Simulation summary

Formula  Symmetry  Case  Functional  Remark  Result
Li10Mg3Zn7N10  Pmn21  (100) surface  r2SCAN meta-GGA  -  surface energy 1.29 J/m2
ThNH  P4/nmm  (101) surface  r2SCAN meta-GGA  -  surface energy 0.89 J/m2
monoclinic KN4O4Ti6  No. 11  -  r2SCAN meta-GGA  -  net magnetic moment 0.00 μB/atom
distorted inverse spinel CuLiO4V  -  -  r2SCAN+U  -  bulk modulus 103 GPa
monoclinic ZrO2  P21/c  neutral O vacancy, O-rich  r2SCAN meta-GGA  -  formation energy 6.49 eV
trigonal AsFeO4  No. 152  -  HSE06 hybrid DFT  -  net magnetic moment 0.00 μB/atom
hexagonal SeV  No. 194  ISPIN = 1  r2SCAN+rVV10  -  density 7.00 g/cm³; cohesive energy 4.42 eV/atom; states at Fermi level 0.896 per eV per atom
triclinic AsGe  No. 2  -  r2SCAN meta-GGA  -  net magnetic moment 0.00 μB/atom
cubic Co4WZr  No. 216  (211) slab  r2SCAN meta-GGA  -  surface energy 2.65 J/m2
cubic Br12Sc2Sn3  No. 230  indium at the tin position (In_{Sn})  the study of a defect (r2SCAN+rVV10, against HSE06's band edges)  -  dopant's formation energy in mid-gap 0.33 eV
B4As3S4  P-3  (10-13) surface  r2SCAN+rVV10  -  surface energy 0.89 J/m2
rhombohedral LiO6PbTaZn  No. 146  -  r2SCAN+rVV10  -  formation energy -2.09 eV/atom
orthorhombic H2SiCO  No. 36  -  r2SCAN+rVV10  no self-trapped carrier was found  hole self-trapping energy 0.00 eV
Zr2TiSi  P42/n  -  r2SCAN meta-GGA  -  net magnetic moment 0.00 μB/atom
triclinic Al4F30In4NiZn  No. 2  (11-2) slab  r2SCAN+rVV10  about 0.9 eV more on a face of like energy  semilocal ionisation energy 9.17 eV; semilocal electron affinity 8.03 eV
Cs2CdZnBi2  Ibam  (101) surface  r2SCAN+rVV10  -  work function 2.68 eV